- BaLaO2Cl (space group P4mm): r²SCAN+rVV10 electron effective mass in the ab plane 0.57 m₀, conduction-band effective mass along c 0.64 m₀
- tetragonal Fr2CaCl4 (space group I4/mmm, tetragonal): r²SCAN + SOC hole-band spin splitting 0.00 meV, spin-splitting parameter α of the valence band 0.00 eV Å, spin-orbit-induced spin splitting in the conduction band 0.00 meV, conduction-band spin-splitting constant α 0.00 eV Å
- tetragonal SrEuCu2Se2F2 (space group P4mm, tetragonal): r²SCAN Sr–F nearest-neighbor distance 2.47 Å, Eu–F nearest-neighbor distance 2.49 Å, Cu–Se nearest-neighbor distance 2.51 Å
- C12H20AuN3Se (space group P-1): r²SCAN+rVV10 ⟨V_Bader⟩(N) 15.4 Å3, ⟨V_Bader⟩(H) 6.5 Å3, ⟨V_Bader⟩(Au) 30.4 Å3, ⟨V_Bader⟩(C) 9.2 Å3, ⟨V_Bader⟩(Se) 30.8 Å3
- monoclinic Bi4SnS7 (space group P2_1/m, monoclinic): HSE06 theoretical smallest direct band-gap energy E_g,dir 1.35 eV, theoretical band gap with SOC 0.78 eV, theoretical SOC-corrected minimum direct gap 0.96 eV
- C10H7BF2N2O2 (space group P-1): r²SCAN+rVV10 effective mass of holes at an angle of 4° to [1−10] 2.0 m₀, effective mass of holes at an angle of 18° to [110] 20 m₀
- orthorhombic HfAuB (space group Cmcm, orthorhombic): r²SCAN mean interband ε″ (800–2500 nm) 17
- NpSbS (space group P4/nmm): HSE06 theoretical energy band gap 0.00 eV
- Ba2Mg (space group P4/mmm): r²SCAN spectral reflectance R(λ) at 450 nm 49 %, spectral reflectance R(λ) at 550 nm 50 %, spectral reflectance R(λ) at 633 nm 50 %, spectral reflectance R(λ) at 650 nm 50 %
- rhombohedral Y3Co8Al (space group R3m, rhombohedral): r²SCAN DOS at the Fermi level 0.97 per eV per atom
- hexagonal Li10N3At (space group P-6m2, hexagonal): r²SCAN nitrogen electric field gradient (V_zz) 0.76 ×10²¹ V/m², N-site field-gradient asymmetry parameter 0.44, absolute value of eQV_zz/h at the nitrogen nucleus 0.375 MHz, max. NQR freq. (N) 0.322 MHz, astatine electric field gradient (V_zz) -7.37 ×10²¹ V/m², At-site field-gradient asymmetry parameter 0.00
- monoclinic Rh2PdSn4 (space group C2/m, monoclinic): r²SCAN ⟨q_Bader⟩(Rh) -0.77 e, ⟨q_Bader⟩(Pd) -0.60 e, ⟨q_Bader⟩(Sn) 0.53 e
- Mg3In4Sn (space group C2/m): r²SCAN Mg–Sn nearest-neighbor distance 2.92 Å, Mg–In nearest-neighbor distance 3.00 Å, In–In nearest-neighbor distance 3.02 Å
- wolframite-type MnReO4 (space group P2/c, monoclinic): r²SCAN+U elastic modulus c44 67.7 GPa, elastic modulus c55 70.8 GPa, elastic modulus c66 53.0 GPa, elastic modulus c15 5.5 GPa, elastic modulus c25 -6.6 GPa, elastic modulus c35 12.2 GPa
- monoclinic BaSrSb2 (space group Cm, monoclinic): r²SCAN+rVV10 L* value 65, CIELAB a* (+ red, − green) -1, b* -2, CIELAB chroma C* 3
- trigonal K3Li(SeO4)2 (space group P-3m1, trigonal): HSE06 theoretical energy band gap 5.98 eV
- monoclinic Ba8Pt2AuIn (space group P2/m, monoclinic): r²SCAN ⟨q_Bader⟩(Ba) 0.96 e, ⟨q_Bader⟩(Pt) -1.94 e, ⟨q_Bader⟩(Au) -1.71 e, ⟨q_Bader⟩(In) -2.07 e
- BaPd2SnAs (space group P4/nmm): r²SCAN ε_1 at 633 nm -6.9, imaginary part of the dielectric constant at a wavelength of 633 nm 10
- tetragonal BaPdZnSb2 (space group P4/nmm, tetragonal): r²SCAN+rVV10 Ba 5d projected DOS at the Fermi level (states/eV per Ba atom) 0.15, Pd 4d projected DOS at the Fermi level (states/eV per Pd atom) 0.27, Zn 3d projected DOS at the Fermi level (states/eV per Zn atom) 0.005, Sb 5s projected DOS at the Fermi level (states/eV per Sb atom) 0.037, Sb 5p projected DOS at the Fermi level (states/eV per Sb atom) 0.31
- CaRh3ZnSi (space group P-6m2): r²SCAN ε_1 at 633 nm -8.1, imaginary part of the dielectric constant at a wavelength of 633 nm 13
- triclinic TaTe2Br6 (space group P-1, triclinic): r²SCAN+rVV10 theoretical energy band gap 0.97 eV
- orthorhombic RbNi4(PO4)3 (space group Pnnm, orthorhombic): r²SCAN+U occupation n_2p per O atom 5.1, occupied O 2p band centre relative to the VBM -3.56 eV
- Sc3Sn (space group Pmmn): r²SCAN theoretical energy band gap 0.00 eV
- Ti6RuZn5 (space group Cmmm): r²SCAN abs. cross section per particle volume (small sphere in water, 400–700 nm) 15 μm²/μm³, abs. cross section per particle volume (small sphere in water, 700–1350 nm) 3.6 μm²/μm³